formula	system	functional	remark	result
clean Ru(0001)	reaction [C2H5S]* + HfCl4 → Cl* + [C2H5S]HfCl3 at a full inhibitor layer of diethyl sulfide (bound by Et2S → C2H5S* + C2H5*; 2.5 per nm²), A = 1.57 nm², P = 10 Pa	transition-state theory on optB88-vdW//r²SCAN+rVV10	not checked against measurements; from a constrained structure, not a true saddle; the products lie above the transition state; with estimated vibrations	kB T² d ln k/dT for the reaction from the adsorbed state at 250 °C 1.86 eV; log10[k(250 °C)/s⁻¹] for the adsorbed precursor state reacting -4.8; log10 of the reactive sticking probability at 250 °C -8.0
amorphous SiO2 surface bearing 4.1 OH groups per nm²	reaction [C4H10O2Si]H* + RuO4 → [C4H10O2Si]ORuO2(OH)* at a full inhibitor layer of butyltrihydroxysilane (bound by Si(nBu)(OH)3 + H* → SiC4H11O2* + H2O; 2.8 per nm²), A = 1.45 nm², P = 10 Pa	transition-state theory on optB88-vdW//r²SCAN+rVV10	not checked against measurements; one patch of a glass that a learned potential made; the slab has a lower form; with estimated vibrations	kB T² d ln k/dT for the reaction from the adsorbed state at 250 °C 1.03 eV; log10[k(250 °C)/s⁻¹] for the adsorbed precursor state reacting 2.4; common logarithm of the rate coefficient for the reverse process (per second) at 250 °C 0.9; base-10 logarithm of the per-site forward rate in s⁻¹ at 250 °C, assuming no reverse reaction -5.0
silicon (100) surface, 2×1 dimer reconstruction, with one hydrogen atom on each dimer atom	reaction Ge2H6 → GeH2(GeH3)* + H* (opening one of the surface's Si-Si bonds), A = 1.18 nm², P = 10 Pa	transition-state theory on r²SCAN+rVV10	this method missed its lab check on sticking probabilities	kB T² d ln k/dT for the reaction from the adsorbed state at 250 °C 2.19 eV; log10 A (s⁻¹), reaction from the adsorbed state, 250 °C 12.8; log10[k(250 °C)/s⁻¹] for the adsorbed precursor state reacting -8.3; common logarithm of the rate coefficient for the reverse process (per second) at 250 °C -9.7; log10 of the reactive sticking probability at 250 °C -21.9
AlN(0001) surface terminated by NH2 on three quarters of the top Al and by NH3 on the remaining quarter	reaction N-H* + HfCl4 → N-HfCl3* + HCl, A = 1.00 nm², P = 10 Pa	transition-state theory on ωB97M-V//r²SCAN+rVV10	r2SCAN+rVV10 missed its lab check on sticking probabilities; the polar slab has an unscreened field	kB T² d ln k/dT for the reaction from the adsorbed state at 250 °C 1.04 eV; log10[k(250 °C)/s⁻¹] for the adsorbed precursor state reacting 3.3; common logarithm of the rate coefficient for the reverse process (per second) at 250 °C 4.8; log10 of the reactive sticking probability at 250 °C 0.0
clean Mo(110)	reaction MoO2Cl2 → MoOCl2* + O* at a full inhibitor layer of N,N-dimethylaniline (bound by PhNMe2 → C8H10N* + ½ H2; 2.0 per nm²), A = 1.54 nm², P = 10 Pa	transition-state theory on rev-vdW-DF2//r²SCAN+rVV10	not checked against measurements; an unconfirmed saddle; with estimated vibrations	kB T² d ln k/dT for the reaction from the adsorbed state at 400 °C 0.61 eV; log10[k(400 °C)/s⁻¹] for the adsorbed precursor state reacting 8.7; common logarithm of the rate coefficient for the reverse process (per second) at 400 °C 12.2; base-10 logarithm of the per-site forward rate in s⁻¹ at 400 °C, assuming no reverse reaction 4.2
amorphous Al2O3 surface bearing 7.2 OH groups per nm²	reaction O-H* + Mo(MeCp)(CO)2(NO) → O-Mo(CO)2(NO)* + MeCpH (Mo(MeCp)(CO)2(NO) = dicarbonyl(methylcyclopentadienyl)(nitrosyl)molybdenum) at a full inhibitor layer of (dimethylamino)trimethylsilane (bound by SiMe3(NMe2) + H* → SiC3H9* + C2H7N; 2.7 per nm²), A = 1.11 nm², P = 10 Pa	transition-state theory on ωB97M-V//r²SCAN+rVV10	not checked against measurements; from a constrained structure, not a true saddle; one patch of a glass that a learned potential made; the slab has a lower form; with estimated vibrations	kB T² d ln k/dT for the reaction from the adsorbed state at 250 °C 2.47 eV; log10[k(250 °C)/s⁻¹] for the adsorbed precursor state reacting -12.1; common logarithm of the rate coefficient for the reverse process (per second) at 250 °C 11.3; log10 of the reactive sticking probability at 250 °C -22.8
amorphous Si3N4 with 4.3 NH2 and 4.3 NH per nm²	reaction [C6H3N3]H* + RuO4 → [C6H3N3]ORuO2(OH)* at a full inhibitor layer of benzotriazole (bound by benzotriazole + NH2* → C6H4N3* + NH3; 3.4 per nm²), less one molecule per cell,, 1.16 nm² cell, gas at 10 Pa	transition-state theory on optB88-vdW//r²SCAN+rVV10	not checked against measurements; its edge-sharing tetrahedra may be unusually reactive; one patch of a glass that a learned potential made; the slab has a lower form; with estimated vibrations	kB T² d ln k/dT for the reaction from the adsorbed state at 250 °C 1.07 eV; log10[k(250 °C)/s⁻¹] for the adsorbed precursor state reacting 1.6; common logarithm of the rate coefficient for the reverse process (per second) at 250 °C -2.8; log10 of the reactive sticking probability at 250 °C -7.1
clean Co(0001)	reaction Ru(tmm)(CO)3 → C7H5O3Ru* + H* (by C-H scission; Ru(tmm)(CO)3 = tricarbonyl(trimethylenemethane)ruthenium) at a full inhibitor layer of 3-hexyne (bound by hexyne → C6H9* + ½ H2; 3.4 per nm²), A = 1.47 nm², P = 10 Pa	transition-state theory on rev-vdW-DF2//r²SCAN+rVV10	not checked against measurements; from a constrained structure, not a true saddle; the top may be a constrained point on the way into the layer; with estimated vibrations	kB T² d ln k/dT for the reaction from the adsorbed state at 250 °C 2.40 eV; log10[k(250 °C)/s⁻¹] for the adsorbed precursor state reacting -11.8; common logarithm of the rate coefficient for the reverse process (per second) at 250 °C 7.9; log10 of the reactive sticking probability at 250 °C -26.5